Computed values

At the AM05 level, the (010) surface of GeSiAs2O in Cc (9.5 Å film) (remark: doubtful: it includes the strain energy of another functional's geometry) shows a specific surface energy of 0.6 J m-2.
At the PBE level, AlZnPd(110) surface in F-43m (d_slab = 10.4 Å) (remark: doubtful: it includes the strain energy of another functional's geometry) shows a specific surface energy of 1.0 J m-2.
At the PBE level, Al₃Ga₂ScN₆(010) surface in C2/m (d_slab = 4.5 Å) shows a specific surface energy of 2.8 J m-2.
According to PBE, the (100) face of VO₂(R) (d_slab = 11.3 Å) (remark: doubtful: it includes the strain energy of another functional's geometry) has a specific surface energy of 0.5 J m-2.
According to r2SCAN+SOC, the (0001) surface of Ni2In3 in P-3m1 (21.5 Å film) (remark: doubtful: it includes the strain energy of another functional's geometry) has a specific surface energy of 1.2 J m-2.
At the PET-OMat-S (machine-learned potential) level, RuRe(10-10) surface in R-3m (d_slab = 4.7 Å) shows a specific surface energy of 2.8 J m-2.
At the PBEsol level, the (11-20) surface of GaVC2 in P63mc (6.6 Å film) shows a specific surface energy of 2.0 J m-2.
At the PBEsol level, NaCl-type SrS(001) surface (d_slab = 12.1 Å) (remark: doubtful: it includes the strain energy of another functional's geometry) shows a specific surface energy of 0.5 J m-2.
At the r2SCAN level, TaTiO₄(110) surface in I4₁md (d_slab = 4.8 Å) (remark: doubtful: it includes the strain energy of another functional's geometry) shows a specific surface energy of 1.2 J m-2.
According to PBEsol, Hf₄C₃N(11-20) surface in R-3m (d_slab = 6.6 Å) (remark: doubtful: it includes the strain energy of another functional's geometry) has a specific surface energy of 3.7 J m-2.
At the PBEsol level, In₂Pt(111) surface in Fm-3m (d_slab = 7.5 Å) shows a specific surface energy of 1.0 J m-2.
According to MACE-MPA-0 (machine-learned potential), zircon-type ThGeO₄(100) surface (d_slab = 10.9 Å) has a specific surface energy of 0.8 J m-2.
At the r2SCAN level, the (11-20) surface of Al2NP in P3m1 (7.0 Å film) shows a specific surface energy of 0.4 J m-2.
At the WC level, TiSi(010) surface in Cmmm (d_slab = 8.3 Å) (remark: doubtful: it includes the strain energy of another functional's geometry) shows a specific surface energy of 1.4 J m-2.
According to PBEsol, orthorhombic PtSi(001) surface (d_slab = 5.9 Å) has a specific surface energy of 1.7 J m-2.
According to LDA, NiCoSi₂(110) surface in Pmm2 (d_slab = 4.3 Å) (remark: doubtful: it includes the strain energy of another functional's geometry) has a specific surface energy of 1.8 J m-2.
At the optB86b-vdW level, ordered Sc₀.₅In₀.₅N(001) surface in I4₁/amd (d_slab = 6.8 Å) (remark: doubtful: it includes the strain energy of another functional's geometry) shows a specific surface energy of 1.2 J m-2.
At the SevenNet-l3i5 (machine-learned potential) level, the (010) surface of Nb2WVO8 in Cmm2 (10.2 Å film) (remark: not the ground state) shows a specific surface energy of 0.7 J m-2.
At the PBEsol level, beta-Sn₃N₄(0001) surface in P6₃/m (d_slab = 8.6 Å) shows a specific surface energy of 1.7 J m-2.
At the r2SCAN level, Al₄Ba(100) surface in I4/mmm (d_slab = 9.0 Å) shows a specific surface energy of 0.9 J m-2.
According to LDA, CaF2-type CoSi₂(111) surface (d_slab = 9.2 Å) (remark: doubtful: it includes the strain energy of another functional's geometry) has a specific surface energy of 1.9 J m-2.
At the PBE level, the (11-20) surface of CoCuSi4 in R-3m (7.7 Å film) (remark: doubtful: it includes the strain energy of another functional's geometry) shows a specific surface energy of 1.0 J m-2.
At the PBEsol level, GeC(11-20) surface in R-3m (d_slab = 6.5 Å) (remark: doubtful: it includes the strain energy of another functional's geometry) shows a specific surface energy of 1.5 J m-2.
At the MACE-MPA-0 (machine-learned potential) level, CuGdAs₂(100) surface in P4/nmm (d_slab = 7.9 Å) shows a specific surface energy of 0.9 J m-2.
According to PET-OMat-S (machine-learned potential), SnHgTi₂(110) surface in Pmmm (d_slab = 9.7 Å) has a specific surface energy of 0.9 J m-2.
At the PBE level, NiCoB(010) surface in Ima2 (d_slab = 7.4 Å) (remark: doubtful: it includes the strain energy of another functional's geometry) shows a specific surface energy of 3.0 J m-2.
According to PBEsol, Zr₂HfN₃(10-10) surface in P-3m1 (d_slab = 5.5 Å) has a specific surface energy of 2.9 J m-2.
At the r2SCAN level, NbYBa₂O₆(110) surface in Fm-3m (d_slab = 12.0 Å) shows a specific surface energy of 1.4 J m-2.
According to PBE+D3, SnCs₂I₆ double perovskite(111) surface (d_slab = 13.9 Å) (remark: doubtful: it includes the strain energy of another functional's geometry) has a specific surface energy of 0.2 J m-2.
According to r2SCAN+rVV10, chalcopyrite MgSiAs₂(110) surface in I-42d (d_slab = 6.3 Å) (remark: doubtful: it includes the strain energy of another functional's geometry) has a specific surface energy of 0.9 J m-2.
At the RPBE level, 4H-ZnS(11-20) surface (d_slab = 9.6 Å) (remark: doubtful: it includes the strain energy of another functional's geometry) shows a specific surface energy of 0.4 J m-2.
According to PBEsol, CrW₂HfN₂(110) surface in P4mm (d_slab = 4.3 Å) (remark: doubtful: it includes the strain energy of another functional's geometry) has a specific surface energy of 2.4 J m-2.